First-principles data

When La on Si's site in 4H-SiC in P63mc (4H polytype, quasi-cubic (k) Si site, neutral, 1 unpaired electron, averaged over directions) is calculated with PBEsol (partly with r²SCAN force constants) + T-matrix and Boltzmann transport (remark: the same calculation in r2SCAN missed its lab check; leaves out scattering by the defect's spin or reorientation; rough, as it's largely extrapolated to long waves; from a small supercell, whose images affect the defect strongly; the force constants are rough; sensitive to a small gap between the defect's levels), the κ_L at 300 K with 1 × 10²¹ defects/cm³ is 28.1 W/(m K).